Calculated properties

Compound & Space group & Case & Theory & Remark & Result \\
\hline
orthorhombic Bi1 Sb3 Ti2 & Fmm2 & (001) in-plane biaxial strain of -0.5% & r2SCAN & - & unit-cell edge length a 5.808 Å; lattice parameter b 9.595 Å; c-axis lattice parameter 9.556 Å; calculated density 8.358 g/cm^3; mean NN distance 2.921 Å; minimum first-shell distance around Bi 2.944 Å \\
monoclinic Pt3 Se4 Te2 & Cm & P = 3 GPa & r²SCAN+D3(BJ) & - & unit-cell edge length a 11.85 Å; lattice parameter b 3.836 Å; c-axis lattice parameter 8.239 Å; calculated density 10.27 g/cm^3; mean NN distance 2.551 Å; minimum first-shell distance around Pt 2.502 Å \\
orthorhombic C3 Si2 & Imm2 & P = 1 GPa & r²SCAN+rVV10 & - & unit-cell edge length a 2.733 Å; lattice parameter b 2.736 Å; c-axis lattice parameter 27.40 Å; calculated density 2.988 g/cm^3; mean NN distance 1.778 Å; minimum first-shell distance around C 1.608 Å \\
orthorhombic Co2 Mn3 Ni2 Pt1 & Fmm2 & (001) in-plane biaxial strain of -2.4% & PBEsol & doubtful & unit-cell edge length a 6.881 Å; lattice parameter b 6.952 Å; c-axis lattice parameter 7.464 Å; calculated density 11.07 g/cm^3; mean NN distance 2.433 Å; minimum first-shell distance around Pt 2.445 Å \\
trigonal Al3 Ga5 Se7 Te1 & P3m1 & (0001) in-plane biaxial strain of -1.5% & HSE06+D3 & - & unit-cell edge length a 3.736 Å; c-axis lattice parameter 33.49 Å; calculated density 4.554 g/cm^3; mean NN distance 2.456 Å; minimum first-shell distance around Te 2.581 Å; maximum distance from Te to its first-shell neighbors 2.581 Å \\
orthorhombic Al6 Ti1 W2 & C222 & - & r2SCAN & - & unit-cell edge length a 4.885 Å; lattice parameter b 8.437 Å; c-axis lattice parameter 6.804 Å; calculated density 6.839 g/cm^3; mean NN distance 2.624 Å; minimum first-shell distance around Ti 2.716 Å \\
rhombohedral Al4 As4 S1 Zn1 & R3m & (0001) in-plane biaxial strain of -3.6% & HSE06 & - & unit-cell edge length a 3.850 Å; c-axis lattice parameter 49.62 Å; calculated density 3.950 g/cm^3; mean NN distance 2.372 Å; minimum first-shell distance around Zn 2.400 Å; maximum distance from Zn to its first-shell neighbors 2.407 Å \\
orthorhombic Nb3 O8 V1 & Pmmm & -2.4% strain applied along the [100] axis & r2SCAN & - & unit-cell edge length a 2.940 Å; lattice parameter b 6.789 Å; c-axis lattice parameter 6.867 Å; calculated density 5.544 g/cm^3; mean NN distance 1.994 Å; minimum first-shell distance around Nb 1.982 Å \\